Calculations on Nb6V3Ni3C2 (No. 44) with r2SCAN yield a bulk modulus of 226 GPa.
With r²SCAN+rVV10, we obtain for ZnPtSeO6 (No. 163) a bulk modulus of 166 GPa.
Calculations on cubic zinc hexafluorozirconate with r2SCAN yield a bulk modulus of 90 GPa.
With r2SCAN, we obtain for C6H2N2TeBr2 (P21/c) a bulk modulus of 9 GPa.